r²SCAN predicts that AuPbBi (F$\bar{4}$3m) has a highest zone-center phonon frequency of the computed cell of 95.39 cm^-1.

rVV10 predicts that ZnSe (P6$_2$22) has a highest zone-center phonon frequency of the computed cell of 213.1 cm^-1.